amorphous-phase ZnSnO3, reaction Zn-O + H2O → Zn-OH + H-O of one molecule with one Zn-O bond, at one 2.01 Å bond picked for a low transition state, with the attacked Zn bonded to 4 O, and the leaving O to 2 Sn and 1 Zn at angles of 98° and 132° to the bond, with the molecule beside it, before it reacts | r2SCAN+rVV10 (remark: a learned potential made the glass; other bonds change too) | d(Zn–O) between the attacked and leaving atoms: 3.29 Å | d(Zn–O) between the attacked atom and the O from the molecule: 2.03 Å | separation of the migrating hydrogen from the molecule-derived oxygen: 1.05 Å | O(leaving)–H(transferred) distance: 1.41 Å